{"compound": "BaFeZnGa₂", "space_group": "P4/mmm", "method": "r²SCAN", "σ_abs/V for a small spherical nanoparticle in water at λ = 400–700 nm [μm²/μm³]": 13, "σ_abs/V for a small spherical nanoparticle in water at λ = 700–1350 nm [μm²/μm³]": 3.6}
{"compound": "Ag₆Zn₅Al", "space_group": "Cmmm", "method": "r²SCAN", "σ_abs/V for a small spherical nanoparticle in water at λ = 400–700 nm [μm²/μm³]": 18, "σ_abs/V for a small spherical nanoparticle in water at λ = 700–1350 nm [μm²/μm³]": 1.6}
{"compound": "PdPt₂B", "space_group": "Cmcm", "method": "r²SCAN", "σ_abs/V for a small spherical nanoparticle in water at λ = 400–700 nm [μm²/μm³]": 16, "σ_abs/V for a small spherical nanoparticle in water at λ = 700–1350 nm [μm²/μm³]": 4.4}
{"compound": "Ti₂Rh₃", "space_group": "I4/mmm", "method": "r²SCAN", "σ_abs/V for a small spherical nanoparticle in water at λ = 400–700 nm [μm²/μm³]": 8.4, "σ_abs/V for a small spherical nanoparticle in water at λ = 700–1350 nm [μm²/μm³]": 5.1}